Relaxed structures from a DFT study of these cases:
- interstitial H in Al (Fm-3m)
- interstitial H next to a vacancy of Al in Al (Fm-3m)

They can include metastable forms and reference structures, such as a clean host or a free molecule. Learned potentials proposed many of the starting structures, and made any amorphous part.

A periodic cell (216 Al and 1 H atoms), relaxed in r2SCAN:
217
Lattice="0 11.9864 11.9864 11.9864 0 11.9864 11.9864 11.9864 0" pbc="T T T"
Al 5.998 5.998 0.001
Al 7.986 7.986 0.001
H 0.999 0.999 0.999
Al 3.989 1.994 1.994
Al 1.994 3.989 1.994
Al 5.994 3.995 1.999
Al 3.995 5.994 1.999
Al 7.992 5.992 2
Al 5.992 7.992 2
Al 9.989 7.991 1.999
Al 7.991 9.989 1.999
Al 11.99 9.995 1.994
Al 9.995 11.99 1.994
Al 1.994 1.994 3.989
Al 5.994 1.999 3.995
Al 3.991 3.991 3.991
Al 7.992 3.996 3.996
Al 1.999 5.994 3.995
Al 5.993 5.993 3.995
Al 9.988 5.992 3.996
Al 3.996 7.992 3.996
Al 7.991 7.991 3.995
Al 11.985 7.991 3.995
Al 5.992 9.988 3.996
Al 9.994 9.994 3.991
Al 7.991 11.985 3.995
Al 11.99 11.99 3.989
Al 5.998 0.001 5.998
Al 3.995 1.999 5.994
Al 7.992 2 5.992
Al 1.999 3.995 5.994
Al 5.993 3.995 5.993
Al 9.988 3.996 5.992
Al 0.001 5.998 5.998
Al 3.995 5.993 5.993
Al 7.991 5.994 5.994
Al 11.985 5.992 5.992
Al 2 7.992 5.992
Al 5.994 7.991 5.994
Al 9.989 7.991 5.993
Al 13.983 7.986 5.998
Al 3.996 9.988 5.992
Al 7.991 9.989 5.993
Al 11.985 9.989 5.994
Al 15.985 9.985 6
Al 5.992 11.985 5.992
Al 9.989 11.985 5.994
Al 13.985 11.986 5.993
Al 7.986 13.983 5.998
Al 11.986 13.985 5.993
Al 9.985 15.985 6
Al 7.986 0.001 7.986
Al 5.992 2 7.992
Al 9.989 1.999 7.991
Al 3.996 3.996 7.992
Al 7.991 3.995 7.991
Al 11.985 3.995 7.991
Al 2 5.992 7.992
Al 5.994 5.994 7.991
Al 9.989 5.993 7.991
Al 13.983 5.998 7.986
Al 0.001 7.986 7.986
Al 3.995 7.991 7.991
Al 7.991 7.991 7.991
Al 11.985 7.992 7.992
Al 15.981 7.991 7.991
Al 1.999 9.989 7.991
Al 5.993 9.989 7.991
Al 9.988 9.988 7.992
Al 13.984 9.988 7.992
Al 17.979 9.99 7.991
Al 3.995 11.985 7.991
Al 7.992 11.985 7.992
Al 11.987 11.987 7.991
Al 15.982 11.987 7.992
Al 5.998 13.983 7.986
Al 9.988 13.984 7.992
Al 13.984 13.984 7.991
Al 7.991 15.981 7.991
Al 11.987 15.982 7.992
Al 9.99 17.979 7.991
Al 7.991 1.999 9.989
Al 11.99 1.994 9.995
Al 5.992 3.996 9.988
Al 9.994 3.991 9.994
Al 3.996 5.992 9.988
Al 7.991 5.993 9.989
Al 11.985 5.994 9.989
Al 15.985 6 9.985
Al 1.999 7.991 9.989
Al 5.993 7.991 9.989
Al 9.988 7.992 9.988
Al 13.984 7.992 9.988
Al 17.979 7.991 9.99
Al 3.991 9.994 9.994
Al 7.992 9.988 9.988
Al 11.987 9.989 9.989
Al 15.982 9.989 9.989
Al 19.97 9.985 9.985
Al 1.994 11.99 9.995
Al 5.994 11.985 9.989
Al 9.989 11.987 9.989
Al 13.984 11.987 9.989
Al 17.978 11.987 9.988
Al 7.992 13.984 9.988
Al 11.987 13.984 9.989
Al 15.982 13.984 9.989
Al 6 15.985 9.985
Al 9.989 15.982 9.989
Al 13.984 15.982 9.989
Al 7.991 17.979 9.99
Al 11.987 17.978 9.988
Al 9.985 19.97 9.985
Al 9.995 1.994 11.99
Al 7.991 3.995 11.985
Al 11.99 3.989 11.99
Al 5.992 5.992 11.985
Al 9.989 5.994 11.985
Al 13.985 5.993 11.986
Al 3.995 7.991 11.985
Al 7.992 7.992 11.985
Al 11.987 7.991 11.987
Al 15.982 7.992 11.987
Al 1.994 9.995 11.99
Al 5.994 9.989 11.985
Al 9.989 9.989 11.987
Al 13.984 9.989 11.987
Al 17.978 9.988 11.987
Al 3.989 11.99 11.99
Al 7.991 11.987 11.987
Al 11.986 11.986 11.986
Al 15.982 11.987 11.987
Al 19.977 11.986 11.986
Al 5.993 13.985 11.986
Al 9.989 13.984 11.987
Al 13.985 13.985 11.986
Al 17.98 13.984 11.987
Al 7.992 15.982 11.987
Al 11.987 15.982 11.987
Al 15.982 15.982 11.987
Al 9.988 17.978 11.987
Al 13.984 17.98 11.987
Al 11.986 19.977 11.986
Al 7.986 5.998 13.983
Al 11.986 5.993 13.985
Al 5.998 7.986 13.983
Al 9.988 7.992 13.984
Al 13.984 7.991 13.984
Al 7.992 9.988 13.984
Al 11.987 9.989 13.984
Al 15.982 9.989 13.984
Al 5.993 11.986 13.985
Al 9.989 11.987 13.984
Al 13.985 11.986 13.985
Al 17.98 11.987 13.984
Al 7.991 13.984 13.984
Al 11.986 13.985 13.985
Al 15.982 13.984 13.984
Al 19.977 13.985 13.985
Al 9.989 15.982 13.984
Al 13.984 15.982 13.984
Al 17.978 15.982 13.984
Al 21.953 16.004 13.991
Al 11.987 17.98 13.984
Al 15.982 17.978 13.984
Al 13.985 19.977 13.985
Al 16.004 21.953 13.991
Al 23.905 14.052 14.052
Al 14.052 23.905 14.052
Al 9.985 6 15.985
Al 7.991 7.991 15.981
Al 11.987 7.992 15.982
Al 6 9.985 15.985
Al 9.989 9.989 15.982
Al 13.984 9.989 15.982
Al 7.992 11.987 15.982
Al 11.987 11.987 15.982
Al 15.982 11.987 15.982
Al 9.989 13.984 15.982
Al 13.984 13.984 15.982
Al 17.978 13.984 15.982
Al 21.953 13.991 16.004
Al 11.987 15.982 15.982
Al 15.982 15.982 15.982
Al 19.97 15.985 15.985
Al 23.966 16.004 16.004
Al 13.984 17.978 15.982
Al 17.979 17.979 15.981
Al 15.985 19.97 15.985
Al 13.991 21.953 16.004
Al 16.004 23.966 16.004
Al 9.99 7.991 17.979
Al 7.991 9.99 17.979
Al 11.987 9.988 17.978
Al 9.988 11.987 17.978
Al 13.984 11.987 17.98
Al 11.987 13.984 17.98
Al 15.982 13.984 17.978
Al 13.984 15.982 17.978
Al 17.979 15.981 17.979
Al 15.981 17.979 17.979
Al 19.977 17.98 17.98
Al 17.98 19.977 17.98
Al 9.985 9.985 19.97
Al 11.986 11.986 19.977
Al 13.985 13.985 19.977
Al 15.985 15.985 19.97
Al 17.98 17.98 19.977
Al 19.977 19.977 19.977
Al 16.004 13.991 21.953
Al 13.991 16.004 21.953
Al 23.966 21.953 21.953
Al 21.953 23.966 21.953
Al 14.052 14.052 23.905
Al 23.905 23.905 23.905
Al 16.004 16.004 23.966
Al 21.953 21.953 23.966

A periodic cell (216 Al and 1 H atoms), relaxed in r2SCAN:
217
Lattice="0 11.9864 11.9864 11.9864 0 11.9864 11.9864 11.9864 0" pbc="T T T"
Al 0.005 0.005 0.005
Al 3.99 3.99 0.005
Al 5.992 5.992 0
Al 7.991 7.991 -0.001
Al 9.99 9.99 0
H 1.998 1.998 1.998
Al 7.992 5.995 1.998
Al 5.995 7.992 1.998
Al 9.987 7.99 1.998
Al 7.99 9.987 1.998
Al 3.99 0.005 3.99
Al 0.005 3.99 3.99
Al 3.99 3.99 3.99
Al 5.992 5.992 3.996
Al 9.988 5.993 3.996
Al 7.991 7.991 3.996
Al 5.993 9.988 3.996
Al 9.99 9.99 3.996
Al 11.992 11.992 3.99
Al 13.984 13.984 4.032
Al 5.992 0 5.992
Al 7.992 1.998 5.995
Al 5.992 3.996 5.992
Al 9.988 3.996 5.993
Al 0 5.992 5.992
Al 3.996 5.992 5.992
Al 7.991 5.993 5.993
Al 11.986 5.993 5.993
Al 1.998 7.992 5.995
Al 5.993 7.991 5.993
Al 9.989 7.991 5.993
Al 13.984 7.99 5.995
Al 3.996 9.988 5.993
Al 7.991 9.989 5.993
Al 11.986 9.99 5.992
Al 15.982 9.99 5.992
Al 5.993 11.986 5.993
Al 9.99 11.986 5.992
Al 13.984 11.983 6.001
Al 7.99 13.984 5.995
Al 11.983 13.984 6.001
Al 15.986 13.984 6.001
Al 9.99 15.982 5.992
Al 13.984 15.986 6.001
Al 7.991 -0.001 7.991
Al 5.995 1.998 7.992
Al 9.987 1.998 7.99
Al 7.991 3.996 7.991
Al 1.998 5.995 7.992
Al 5.993 5.993 7.991
Al 9.989 5.993 7.991
Al 13.984 5.995 7.99
Al -0.001 7.991 7.991
Al 3.996 7.991 7.991
Al 7.991 7.991 7.991
Al 11.986 7.991 7.991
Al 15.983 7.991 7.991
Al 1.998 9.987 7.99
Al 5.993 9.989 7.991
Al 9.989 9.989 7.991
Al 13.984 9.987 7.992
Al 17.979 9.989 7.991
Al 7.991 11.986 7.991
Al 11.987 11.987 7.994
Al 15.982 11.987 7.994
Al 5.995 13.984 7.99
Al 9.987 13.984 7.992
Al 13.984 13.984 7.998
Al 7.991 15.983 7.991
Al 11.987 15.982 7.994
Al 15.982 15.982 7.994
Al 9.989 17.979 7.991
Al 9.99 0 9.99
Al 7.99 1.998 9.987
Al 5.993 3.996 9.988
Al 9.99 3.996 9.99
Al 3.996 5.993 9.988
Al 7.991 5.993 9.989
Al 11.986 5.992 9.99
Al 15.982 5.992 9.99
Al 1.998 7.99 9.987
Al 5.993 7.991 9.989
Al 9.989 7.991 9.989
Al 13.984 7.992 9.987
Al 17.979 7.991 9.989
Al 0 9.99 9.99
Al 3.996 9.99 9.99
Al 7.991 9.989 9.989
Al 11.986 9.988 9.988
Al 15.982 9.988 9.988
Al 19.978 9.989 9.989
Al 5.992 11.986 9.99
Al 9.988 11.986 9.988
Al 13.984 11.986 9.991
Al 17.98 11.986 9.988
Al 7.992 13.984 9.987
Al 11.986 13.984 9.991
Al 15.982 13.984 9.991
Al 5.992 15.982 9.99
Al 9.988 15.982 9.988
Al 13.984 15.982 9.991
Al 7.991 17.979 9.989
Al 11.986 17.98 9.988
Al 9.989 19.978 9.989
Al 11.992 3.99 11.992
Al 5.993 5.993 11.986
Al 9.99 5.992 11.986
Al 13.984 6.001 11.983
Al 7.991 7.991 11.986
Al 11.987 7.994 11.987
Al 15.982 7.994 11.987
Al 5.992 9.99 11.986
Al 9.988 9.988 11.986
Al 13.984 9.991 11.986
Al 17.98 9.988 11.986
Al 3.99 11.992 11.992
Al 7.994 11.987 11.987
Al 11.986 11.986 11.986
Al 15.982 11.986 11.986
Al 19.975 11.987 11.987
Al 6.001 13.984 11.983
Al 9.991 13.984 11.986
Al 13.984 13.984 11.987
Al 17.978 13.984 11.986
Al 21.967 13.984 11.983
Al 7.994 15.982 11.987
Al 11.986 15.982 11.986
Al 15.982 15.982 11.986
Al 19.975 15.982 11.987
Al 9.988 17.98 11.986
Al 13.984 17.978 11.986
Al 11.987 19.975 11.987
Al 15.982 19.975 11.987
Al 13.984 21.967 11.983
Al 13.984 4.032 13.984
Al 7.99 5.995 13.984
Al 11.983 6.001 13.984
Al 15.986 6.001 13.984
Al 5.995 7.99 13.984
Al 9.987 7.992 13.984
Al 13.984 7.998 13.984
Al 7.992 9.987 13.984
Al 11.986 9.991 13.984
Al 15.982 9.991 13.984
Al 6.001 11.983 13.984
Al 9.991 11.986 13.984
Al 13.984 11.987 13.984
Al 17.978 11.986 13.984
Al 21.967 11.983 13.984
Al 4.032 13.984 13.984
Al 7.998 13.984 13.984
Al 11.987 13.984 13.984
Al 15.982 13.984 13.984
Al 19.97 13.984 13.984
Al 23.936 13.984 13.984
Al 6.001 15.986 13.984
Al 9.991 15.982 13.984
Al 13.984 15.982 13.984
Al 17.978 15.982 13.984
Al 21.967 15.986 13.984
Al 11.986 17.978 13.984
Al 15.982 17.978 13.984
Al 13.984 19.97 13.984
Al 11.983 21.967 13.984
Al 15.986 21.967 13.984
Al 13.984 23.936 13.984
Al 9.99 5.992 15.982
Al 13.984 6.001 15.986
Al 7.991 7.991 15.983
Al 11.987 7.994 15.982
Al 15.982 7.994 15.982
Al 5.992 9.99 15.982
Al 9.988 9.988 15.982
Al 13.984 9.991 15.982
Al 7.994 11.987 15.982
Al 11.986 11.986 15.982
Al 15.982 11.986 15.982
Al 19.975 11.987 15.982
Al 6.001 13.984 15.986
Al 9.991 13.984 15.982
Al 13.984 13.984 15.982
Al 17.978 13.984 15.982
Al 21.967 13.984 15.986
Al 7.994 15.982 15.982
Al 11.986 15.982 15.982
Al 15.982 15.982 15.982
Al 19.975 15.982 15.982
Al 13.984 17.978 15.982
Al 17.98 17.98 15.982
Al 11.987 19.975 15.982
Al 15.982 19.975 15.982
Al 13.984 21.967 15.986
Al 9.989 7.991 17.979
Al 7.991 9.989 17.979
Al 11.986 9.988 17.98
Al 9.988 11.986 17.98
Al 13.984 11.986 17.978
Al 11.986 13.984 17.978
Al 15.982 13.984 17.978
Al 13.984 15.982 17.978
Al 17.98 15.982 17.98
Al 15.982 17.98 17.98
Al 19.978 17.979 17.979
Al 17.979 19.978 17.979
Al 9.989 9.989 19.978
Al 11.987 11.987 19.975
Al 15.982 11.987 19.975
Al 13.984 13.984 19.97
Al 11.987 15.982 19.975
Al 15.982 15.982 19.975
Al 17.979 17.979 19.978
Al 19.977 19.977 19.977
Al 13.984 11.983 21.967
Al 11.983 13.984 21.967
Al 15.986 13.984 21.967
Al 13.984 15.986 21.967
Al 13.984 13.984 23.936

A periodic cell (215 Al and 1 H atoms), relaxed in r2SCAN:
216
Lattice="0 11.9864 11.9864 11.9864 0 11.9864 11.9864 11.9864 0" pbc="T T T"
Al 5.997 5.997 0.001
Al 8.003 8.003 0.002
Al 10.019 10.019 0.004
H 0.899 0.899 0.899
Al 5.989 3.994 1.997
Al 3.994 5.989 1.997
Al 7.989 5.993 1.997
Al 5.993 7.989 1.997
Al 9.989 7.99 1.998
Al 7.99 9.989 1.998
Al 5.989 1.997 3.994
Al 3.985 3.985 3.985
Al 7.99 3.996 3.996
Al 1.997 5.989 3.994
Al 5.99 5.99 3.995
Al 9.988 5.994 3.995
Al 3.996 7.99 3.996
Al 7.987 7.987 3.996
Al 11.987 7.998 3.988
Al 5.994 9.988 3.995
Al 9.99 9.99 3.997
Al 7.998 11.987 3.988
Al 11.987 11.987 3.988
Al 13.973 13.973 3.98
Al 5.997 0.001 5.997
Al 3.994 1.997 5.989
Al 7.989 1.997 5.993
Al 1.997 3.994 5.989
Al 5.99 3.995 5.99
Al 9.988 3.995 5.994
Al 0.001 5.997 5.997
Al 3.995 5.99 5.99
Al 7.99 5.993 5.993
Al 11.985 5.992 5.992
Al 1.997 7.989 5.993
Al 5.993 7.99 5.993
Al 9.99 7.991 5.991
Al 13.983 7.988 5.994
Al 3.995 9.988 5.994
Al 7.991 9.99 5.991
Al 11.986 9.989 5.993
Al 15.986 9.986 5.998
Al 5.992 11.985 5.992
Al 9.989 11.986 5.993
Al 13.983 11.985 5.991
Al 7.988 13.983 5.994
Al 11.985 13.983 5.991
Al 9.986 15.986 5.998
Al 8.003 0.002 8.003
Al 5.993 1.997 7.989
Al 9.989 1.998 7.99
Al 3.996 3.996 7.99
Al 7.987 3.996 7.987
Al 11.987 3.988 7.998
Al 1.997 5.993 7.989
Al 5.993 5.993 7.99
Al 9.99 5.991 7.991
Al 13.983 5.994 7.988
Al 0.002 8.003 8.003
Al 3.996 7.987 7.987
Al 7.989 7.989 7.989
Al 11.986 7.991 7.991
Al 15.983 7.991 7.991
Al 1.998 9.989 7.99
Al 5.991 9.99 7.991
Al 9.987 9.987 7.991
Al 13.984 9.988 7.991
Al 17.985 9.992 7.994
Al 3.988 11.987 7.998
Al 7.991 11.986 7.991
Al 11.986 11.986 7.989
Al 15.984 11.986 7.99
Al 5.994 13.983 7.988
Al 9.988 13.984 7.991
Al 13.984 13.984 7.988
Al 7.991 15.983 7.991
Al 11.986 15.984 7.99
Al 9.992 17.985 7.994
Al 10.019 0.004 10.019
Al 7.99 1.998 9.989
Al 5.994 3.995 9.988
Al 9.99 3.997 9.99
Al 3.995 5.994 9.988
Al 7.991 5.991 9.99
Al 11.986 5.993 9.989
Al 15.986 5.998 9.986
Al 1.998 7.99 9.989
Al 5.991 7.991 9.99
Al 9.987 7.991 9.987
Al 13.984 7.991 9.988
Al 17.985 7.994 9.992
Al 0.004 10.019 10.019
Al 3.997 9.99 9.99
Al 7.991 9.987 9.987
Al 11.987 9.989 9.989
Al 15.983 9.989 9.989
Al 19.98 9.993 9.993
Al 5.993 11.986 9.989
Al 9.989 11.987 9.989
Al 13.984 11.986 9.988
Al 17.978 11.987 9.989
Al 7.991 13.984 9.988
Al 11.986 13.984 9.988
Al 15.982 13.984 9.988
Al 5.998 15.986 9.986
Al 9.989 15.983 9.989
Al 13.984 15.982 9.988
Al 7.994 17.985 9.992
Al 11.987 17.978 9.989
Al 9.993 19.98 9.993
Al 7.998 3.988 11.987
Al 11.987 3.988 11.987
Al 5.992 5.992 11.985
Al 9.989 5.993 11.986
Al 13.983 5.991 11.985
Al 3.988 7.998 11.987
Al 7.991 7.991 11.986
Al 11.986 7.989 11.986
Al 15.984 7.99 11.986
Al 5.993 9.989 11.986
Al 9.989 9.989 11.987
Al 13.984 9.988 11.986
Al 17.978 9.989 11.987
Al 3.988 11.987 11.987
Al 7.989 11.986 11.986
Al 11.985 11.985 11.985
Al 15.982 11.987 11.987
Al 19.979 11.987 11.987
Al 5.991 13.983 11.985
Al 9.988 13.984 11.986
Al 13.984 13.984 11.985
Al 17.978 13.984 11.987
Al 21.991 13.965 11.988
Al 7.99 15.984 11.986
Al 11.987 15.982 11.987
Al 15.983 15.983 11.986
Al 9.989 17.978 11.987
Al 13.984 17.978 11.987
Al 11.987 19.979 11.987
Al 13.965 21.991 11.988
Al 13.973 3.98 13.973
Al 7.988 5.994 13.983
Al 11.985 5.991 13.983
Al 5.994 7.988 13.983
Al 9.988 7.991 13.984
Al 13.984 7.988 13.984
Al 7.991 9.988 13.984
Al 11.986 9.988 13.984
Al 15.982 9.988 13.984
Al 5.991 11.985 13.983
Al 9.988 11.986 13.984
Al 13.984 11.985 13.984
Al 17.978 11.987 13.984
Al 21.991 11.988 13.965
Al 3.98 13.973 13.973
Al 7.988 13.984 13.984
Al 11.985 13.984 13.984
Al 15.982 13.985 13.985
Al 19.974 13.986 13.986
Al 23.928 13.998 13.998
Al 9.988 15.982 13.984
Al 13.985 15.982 13.985
Al 17.98 15.983 13.983
Al 21.961 15.996 13.992
Al 11.987 17.978 13.984
Al 15.983 17.98 13.983
Al 13.986 19.974 13.986
Al 11.988 21.991 13.965
Al 15.996 21.961 13.992
Al 13.998 23.928 13.998
Al 9.986 5.998 15.986
Al 7.991 7.991 15.983
Al 11.986 7.99 15.984
Al 5.998 9.986 15.986
Al 9.989 9.989 15.983
Al 13.984 9.988 15.982
Al 7.99 11.986 15.984
Al 11.987 11.987 15.982
Al 15.983 11.986 15.983
Al 9.988 13.984 15.982
Al 13.985 13.985 15.982
Al 17.98 13.983 15.983
Al 21.961 13.992 15.996
Al 11.986 15.983 15.983
Al 15.983 15.983 15.983
Al 19.97 15.987 15.987
Al 23.964 15.989 15.989
Al 13.983 17.98 15.983
Al 17.981 17.981 15.983
Al 15.987 19.97 15.987
Al 13.992 21.961 15.996
Al 15.989 23.964 15.989
Al 9.992 7.994 17.985
Al 7.994 9.992 17.985
Al 11.987 9.989 17.978
Al 9.989 11.987 17.978
Al 13.984 11.987 17.978
Al 11.987 13.984 17.978
Al 15.983 13.983 17.98
Al 13.983 15.983 17.98
Al 17.981 15.983 17.981
Al 15.983 17.981 17.981
Al 19.978 17.981 17.981
Al 17.981 19.978 17.981
Al 9.993 9.993 19.98
Al 11.987 11.987 19.979
Al 13.986 13.986 19.974
Al 15.987 15.987 19.97
Al 17.981 17.981 19.978
Al 19.978 19.978 19.978
Al 13.965 11.988 21.991
Al 11.988 13.965 21.991
Al 15.996 13.992 21.961
Al 13.992 15.996 21.961
Al 13.998 13.998 23.928
Al 15.989 15.989 23.964
